Within r2SCAN+rVV10+SOC, an In_Y center (site 3 of 3) in Y5ScN6 (C2/m) (1 in 15) is found to have a substitutional energy of 4.1 eV. A Zr_Ti center in TiPdSi (Pnma) (1 in 8) was studied in DFT-PBEsol, where its substitutional energy equals -0.3 eV. Within PET-OMat-S+D3(BJ) (machine-learned potential), a Cl_S center (next to 1 Mo and 2 W) in a sheet of WMoS2Te2 (1 in 12) is found to have a substitutional energy of 0.5 eV. Within DFT-r2SCAN, a P_S center in In5Te2Se2S (R3m) (1 in 4) is found to have a substitutional energy of 0.6 eV. Ni substituting for Pd in Ca4PdAg (P4/mcc) (1 in 4) was studied in r2SCAN+rVV10, where its substitutional energy equals 1.6 eV. Within DFT-HSE06, a Zr_Hf center in Hf2Cr3Si (P6_3/mmc) (1 in 12) (remark: doubtful: it includes the strain energy of another functional's geometry) is found to have a substitutional energy of 0.1 eV. Bi substituting for Si (site 3 of 6) in Sn3GeSi6 (Cm) (1 in 18) was studied in MACE-MPA-0 (machine-learned potential), where its substitutional energy equals 0.5 eV. A vanadium dopant on a Mo site in TiMoSi (Pnma) (1 in 8) was studied in DFT-r2SCAN, where its substitutional energy equals -0.4 eV. Within DFT-r2SCAN, a S_O center (site 1 of 2) in Sc2CoSnO6 (R3) (1 in 24) is found to have a substitutional energy of 3.8 eV. Within MACE-MPA-0 (machine-learned potential), Ga substituting for Al (next to 4 P) in Al4P3As (P-4m2) (1 in 16) is found to have a substitutional energy of 0.4 eV. An Au_Pt center in Nb7Pt (R-3m) (1 in 4) was studied in PET-OMat-S (machine-learned potential), where its substitutional energy equals 1.2 eV. Within DFT-HSE06, a Lu_Y center in YB4 (P4/mbm) (1 in 8) is found to have a substitutional energy of 0.4 eV. Sn substituting for Ga (site 1 of 2) in Ga4Al3P7 (Imm2) (1 in 8) was studied in MACE-MPA-0 (machine-learned potential), where its substitutional energy equals 1.1 eV. An Al_Sn center (site 1 of 4) in Sn4GeS4Se (Cm) (1 in 12) was studied in PET-OMat-S (machine-learned potential) (remark: doubtful), where its substitutional energy equals -0.4 eV. An As_Sn center (next to 4 Ag, 2 Cu and 8 Ni) in Ni8AgCu3Sn4 (P4/mmm) (1 in 8) was studied in optB86b-vdW (remark: doubtful: it includes the strain energy of another functional's geometry), where its substitutional energy equals 0.4 eV. Within DFT-HSE06, an Al_Sn center (5-fold site) in Ba2Ag4InSn3 (C222) (1 in 9) is found to have a substitutional energy of 0.5 eV. Within DFT-HSE06, a Sb_Cd center (site 1 of 2) in Cd2Zn2S3Se (R3m) (1 in 8) (remark: doubtful: it includes the strain energy of another functional's geometry) is found to have a substitutional energy of 3.5 eV. Nb substituting for Sc in ScRhIn5 (P4/mmm) (1 in 4) was studied in AM05 (remark: doubtful: it includes the strain energy of another functional's geometry), where its substitutional energy equals 2.1 eV. A Ge_Si center in Hf4SiN2 (Cmcm) (1 in 4) was studied in DFT-HSE06, where its substitutional energy equals 0.2 eV. A Fe_V center in orthorhombic V2O5 (Pmmn) (1 in 8) was studied in DFT-PBEsol (remark: doubtful: the cell isn't fully relaxed), where its substitutional energy equals 5.3 eV. Bi substituting for Sb in double perovskite Ba2YSbO6 (Fm-3m) (1 in 4) was studied in DFT-PBEsol, where its substitutional energy equals 2.6 eV. An In_Zn center (next to 4 Te) in Zn5STe4 (Cm) (1 in 25) was studied in r2SCAN+D3(BJ) (remark: doubtful: it includes the strain energy of another functional's geometry), where its substitutional energy equals 1.5 eV. Within DFT-PBEsol, Na substituting for Sc in rock-salt ScSe (#225) (substitution level 1/16) is found to have a substitutional energy of 0.3 eV. Within HSE06+D3(BJ), a Pt_Nb center (site 2 of 2) in NbSe2 (P6_3/mmc) (1 in 16) (remark: doubtful: the cells may differ in a second way, such as a distortion that only some of them made, so their differences needn't come from the stated change) is found to have a substitutional energy of 2.2 eV. Within DFT-PBEsol, a Fe_Co center in Co2HfSi2 (I4/mmm) (1 in 10) is found to have a substitutional energy of 0.2 eV. A Pt_Zr center in ZrO2 (P4_2/nmc) (1 in 16) was studied in MS-PBEl (remark: doubtful: it includes the strain energy of another functional's geometry), where its substitutional energy equals 10.0 eV. An As_S center (site 1 of 2) in BaCu2SnS4 (P3_121) (1 in 12) was studied in DFT-r2SCAN, where its substitutional energy equals 1.8 eV. Within optB88-vdW, a Ru_Ir center in IrGe4 (P3_121) (1 in 6) (remark: doubtful: it includes the strain energy of another functional's geometry) is found to have a substitutional energy of 0.4 eV. Within DFT-r2SCAN, a Nb_Ta center in Ta2V3Ni (R-3m) (1 in 8) (remark: doubtful: it includes the strain energy of another functional's geometry) is found to have a substitutional energy of 0.2 eV. A Br_Ru center in TiSi2-type RuAl2 (1 in 8) was studied in PET-OMat-S+D3(BJ) (machine-learned potential), where its substitutional energy equals 5.2 eV. An O_N center (site 1 of 6) in Sc4InAlN6 (P3m1) (1 in 24) was studied in DFT-HSE06 (remark: doubtful: it includes the strain energy of another functional's geometry), where its substitutional energy equals -2.6 eV. An O_N center in Li7AuN2 (Cmmm) (1 in 12) was studied in mBEEF (remark: doubtful: it includes the strain energy of another functional's geometry), where its substitutional energy equals -4.4 eV.